DFT results

Crystal; Symmetry; Case; Functional; Remark; Result
baddeleyite-type hafnium oxide; -; P atom occupying a Hf lattice site (P_Hf), spin-polarized, total moment 0 μB at charge state +1 and 1 μB at charge state 0, not the lowest-energy structure but a metastable one at charge state +1; DD-r2SCAN; "one charge is never the lowest (negative U); from an extrapolated curve; such values missed their lab check"; relaxation energy (charge 0, from the geometry of charge +1) 3.83 eV
4H-silicon carbide; -; interstitial Fe atom (Fe_i), spin-polarized, total moment 2 μB at charge state 0 and 1 μB at charge state -1; r²SCAN; such values missed their lab check; "relaxation energy (charge 0, from the geometry of charge -1) 0.38 eV; Huang Rhys factor (charge 0, from the geometry of charge -1) 8.3; effective phonon energy (charge 0, along the 0/-1 configuration coordinate) 39 meV; relaxation energy (charge -1, from the geometry of charge 0) 0.39 eV; Huang Rhys factor (charge -1, from the geometry of charge 0) 8.3; effective phonon energy (charge -1, along the 0/-1 configuration coordinate) 39 meV"
beta-silicon nitride; -; Sb atom occupying a N lattice site (Sb_N), N sublattice position coordinated by 3 Si atoms, mean separation 1.74 Å, total spin magnetization 1 μB (charge state +3), 0 μB (charge state +2), metastable state of the +2 defect; r²SCAN; "it has rearranged away from the named sites; such values missed their lab check"; "relaxation energy (charge +3, from the geometry of charge +2) 0.72 eV; Huang Rhys factor (charge +3, from the geometry of charge +2) 18; effective phonon energy (charge +3, along the +3/+2 configuration coordinate) 32 meV; relaxation energy (charge +2, from the geometry of charge +3) 0.79 eV; Huang Rhys factor (charge +2, from the geometry of charge +3) 18; effective phonon energy (charge +2, along the +3/+2 configuration coordinate) 35 meV"
diamond cubic Si; Fd-3m; interstitial Tc, net spin 1 μB at charge 0 and 2 μB at charge -1; HSE; such values missed their lab check; "relaxation energy (charge 0, from the geometry of charge -1) 0.02 eV; Huang Rhys factor (charge 0, from the geometry of charge -1) 0.63; effective phonon energy (charge 0, along the 0/-1 configuration coordinate) 29 meV; relaxation energy (charge -1, from the geometry of charge 0) 0.02 eV; Huang Rhys factor (charge -1, from the geometry of charge 0) 0.61; effective phonon energy (charge -1, along the 0/-1 configuration coordinate) 29 meV"